compound, space group, system, functional, remark, result
fcc molybdenum, -, -, DFT (LDA), -, density of states within about 0.2 eV of the Fermi energy 1.218 states/eV per atom; average v_F 5.698 10⁵ m/s
orthorhombic ordered W0.25Mo0.75Se2, "Pmm2, No. 25", -1.5% isotropic strain within the (010) plane, optB88-vdW, -, "directionally averaged hole effective mass (harmonic mean) 1.072 m₀; total energy per atom referenced to zero strain 6.380 meV per atom; average in-plane normal stress (+ tensile, − compressive) -3.242 GPa"
ScInYGaN4, P2/m, +1.6% uniaxial strain along [100], GLLB-SC, -, directionally averaged hole effective mass (harmonic mean) 0.563 m₀
Mo4IrPt3, Pmm2, -, PET-MAD-S 1.6 (machine-learned potential), -, volume 15.0 Å^3/atom
rhombohedral MgCdSn2O6, "R3, No. 146", -, MACE-MPA-0 (machine-learned potential), -, c44 42.42 GPa; Poisson's ratio (Voigt–Reuss–Hill average) 0.316; v_L (polycrystal) 5.795 km s⁻¹; v_t (polycrystal) 3.009 km s⁻¹; Debye temperature from elastic wave velocities 431.9 K
rhombohedral ordered Al1.5In0.5O3, "R3, No. 146", -, SevenNet-l3i5 (machine-learned potential), -, min. optical phonon freq. at Γ (imag. as negative) 177.2 1/cm
monoclinic SrZrAl8, "C2/m, No. 12", -, DFT-PBEsol, -, density of states within about 0.2 eV of the Fermi energy 0.450 states/eV per atom
Janus MoSSe, P3m1, on the lattice of GeSSe, rev-vdW-DF2, -, average v_F 2.257 10⁵ m/s; arithmetic mean of the Voigt and Reuss shear moduli 25.77 GPa; Hill-averaged Young's modulus 57.58 GPa; c11 94.40 GPa; c12 5.07 GPa; c13 6.28 GPa
PbCd3Se4, R3m, -, DFT-PBE, -, heat of formation -0.55 eV/atom
rhombohedral ZnBi2SnO6, "R3, No. 146", -, DFT (LDA), doubtful: it includes the strain energy of another functional's geometry, heat of formation -1.76 eV/atom
hexagonal ordered WS0.5Se1.5, "P-6m2, No. 187", -, DFT (LDA), -, volume 18.8 Å^3/atom
tetragonal RbPbI2Br, "P4/mmm, No. 123", pressurized to 1 GPa, SCAN, -, volume 44.7 Å^3/atom